Calculated properties

At the PBEsol ΔSCF on r2SCAN+rVV10 geometries level, a C atom (in C2H5; bonded to 3 H and C) of reacted AlEt3 (split into C4H10Al (on O) and C2H5 (on Si)) on dehydrated a-SiO$_2$ surface carrying free OH groups (1.4 per nm²) alongside strained, exposed Si atoms (adsorbed at an areal density of 0.69/nm²) (remark: not checked against measurements; one small patch, and a learned potential made the glass; the surface is metastable, as it has a lower form; other products may be lower) shows a core-level C 1s binding-energy shift (relative to C bonded to 3 H and C in gaseous AlEt3) of 0.23 eV.

At the RPBE ΔSCF on r2SCAN+rVV10 geometries level, a C atom (in C5H16NSi2; bonded to 3 H and Si; one of 5 alike) of reacted SiMe3(NHSiMe3) (split into C5H16NSi2 (on Ru) and CH3 (on Ru)) on uncovered (0001) face of ruthenium (adsorbed at an areal density of 0.99/nm²) (remark: not checked against measurements; other products may be lower) shows a core-level C 1s binding-energy shift (relative to C bonded to 3 H and Si in gaseous SiMe3(NHSiMe3), after adding the adsorbate-free surface's work function) of -0.61 eV.

At the PBEsol ΔSCF on r2SCAN+rVV10 geometries level, a C atom (bonded to 2 H and 2 C) of intact adsorbed (2,4-dimethylpentadienyl)(ethylcyclopentadienyl)ruthenium on OH-terminated m-HfO$_2$($\bar{1}$11) (terminal OH: 2.3 nm⁻², bridging OH: 2.3 nm⁻²) (adsorbed at an areal density of 0.76/nm²) (remark: not checked against measurements) shows a core-level C 1s binding-energy shift (relative to C bonded to 2 H and 2 C in gaseous Ru(EtCp)(dmpd)) of -0.43 eV.